crystal  space group  case  method  result  lab value
Ba2SnTiO6  Pmm2  -  PBE  lowest zone-center optical phonon frequency (negative if imaginary) -233.1 cm-1; mean clamped-ion dielectric constant 5.194  -
ordered Ta0.2Nb0.8P  C2/m  -  MACE-MPA-0 (machine-learned potential)  lowest zone-center optical phonon frequency (negative if imaginary) -123.5 cm-1  -
ZnAl6SiN8  Pm  (010) in-plane biaxial strain of -1.5%  PBE  lowest zone-center optical phonon frequency (negative if imaginary) 166.8 cm-1; mean clamped-ion dielectric constant 4.709  -
ordered In0.5Al0.5Sb  P-4m2  pressure: 4 GPa  PBEsol  lowest zone-center optical phonon frequency (negative if imaginary) 31.58 cm-1  -
MoS2  -  sheet, -0.8% uniaxial strain in its plane, at right angles to a shortest lattice vector  PBE  lowest zone-center optical phonon frequency (negative if imaginary) 276.3 cm-1  -
wurtzite zinc monoselenide  -  (0001) in-plane biaxial strain of -1.5%  PBEsol  lowest zone-center optical phonon frequency (negative if imaginary) 48.97 cm-1  -
Cs2NaCuO2  C2/m  -  MACE-MPA-0 (machine-learned potential)  lowest zone-center optical phonon frequency (negative if imaginary) 52.79 cm-1  -
ordered In0.5Ga0.5S  P-6m2  -  PBE+D3  lowest zone-center optical phonon frequency (negative if imaginary) 43.13 cm-1  -
InGaPAs  R3m  (0001) in-plane biaxial strain of +0.5%  GFN1-xTB (tight binding)  lowest zone-center optical phonon frequency (negative if imaginary) 35.44 cm-1  -
ZnSb2  Pa-3  -  LDA  lowest zone-center optical phonon frequency (negative if imaginary) 36.23 cm-1  -
Sr2ZrHfO6  I4/m  -  SevenNet-l3i5 (machine-learned potential)  lowest zone-center optical phonon frequency (negative if imaginary) -89.35 cm-1  -
Y2ZrSiO7  Cm  -  MACE-MPA-0 (machine-learned potential)  lowest zone-center optical phonon frequency (negative if imaginary) 94.00 cm-1  -
YNi2Si2  I4/mmm  -  PET-MAD-S 1.6 (machine-learned potential)  lowest zone-center optical phonon frequency (negative if imaginary) 166.4 cm-1  -
Mo6RhPt  P4/mmm  -  PET-MAD-S 1.6 (machine-learned potential)  lowest zone-center optical phonon frequency (negative if imaginary) 86.34 cm-1  -
ordered Sc0.5In0.5N  P4/mmm  uniaxial [001] strain of +3%, laterally clamped  SevenNet-0 (machine-learned potential)  lowest zone-center optical phonon frequency (negative if imaginary) 151.2 cm-1  -
CaCuP  P63/mmc  uniaxial [0001] strain of +3%  PET-OMAD-S (machine-learned potential)  lowest zone-center optical phonon frequency (negative if imaginary) 94.96 cm-1  -
AgNbO2S  Ima2  -  SevenNet-l3i5 (machine-learned potential)  lowest zone-center optical phonon frequency (negative if imaginary) 23.64 cm-1  -
lead monoselenide  -  freestanding sheet  r2SCAN  lowest zone-center optical phonon frequency (negative if imaginary) 33.70 cm-1  -
B3N2P  Imm2  -  PBE  lowest zone-center optical phonon frequency (negative if imaginary) 367.6 cm-1  -
LuHf2Zr  Pmm2  -  r2SCAN  lowest zone-center optical phonon frequency (negative if imaginary) 75.25 cm-1  -
In5BP6  Cm  -  PBEsol  lowest zone-center optical phonon frequency (negative if imaginary) 58.17 cm-1  -
aluminum trifluoride  Pm-3m  uniaxial [001] strain of +3%  PBEsol  lowest zone-center optical phonon frequency (negative if imaginary) 213.1 cm-1; mean clamped-ion dielectric constant 1.915; long-wavelength index of refraction (isotropic average) 1.384; ne − no 0.007  unstrained AlF3 (R-3c): refractive index 1.376
Ga2AlAsSb2  P3m1  -  MACE-MPA-0 (machine-learned potential)  lowest zone-center optical phonon frequency (negative if imaginary) 39.88 cm-1  -
RuSi2  Fm-3m  -  PET-MAD-S 1.6 (machine-learned potential)  lowest zone-center optical phonon frequency (negative if imaginary) 205.9 cm-1  -
wurtzite aluminum monophosphide  P63mc  biaxially strained by -3.6% in the (11-20) plane, cell otherwise fixed  LDA  lowest zone-center optical phonon frequency (negative if imaginary) 79.75 cm-1  -
Ru2Co5Ni  P4/mmm  -  PET-OMat-S (machine-learned potential)  lowest zone-center optical phonon frequency (negative if imaginary) 80.54 cm-1  -
Ti2Ru3RhAl2  P4/mmm  -  PET-OMAD-S (machine-learned potential)  lowest zone-center optical phonon frequency (negative if imaginary) 89.13 cm-1  -
TiMoN2  P-3m1  -  LDA  lowest zone-center optical phonon frequency (negative if imaginary) 240.4 cm-1  -
BaAlGe  P-6m2  +2.25% biaxial strain in the (0001) plane, other dimensions held  PBE  lowest zone-center optical phonon frequency (negative if imaginary) 49.05 cm-1  -
MgZnGe2O6  R3  -  r2SCAN  lowest zone-center optical phonon frequency (negative if imaginary) 137.9 cm-1  -
K3Ta2NbS9  P4/mmm  -  MACE-MPA-0 (machine-learned potential)  lowest zone-center optical phonon frequency (negative if imaginary) -125.4 cm-1  -
Pb2AuTaO6  Fm-3m  -  SevenNet-l3i5 (machine-learned potential)  lowest zone-center optical phonon frequency (negative if imaginary) -189.8 cm-1  -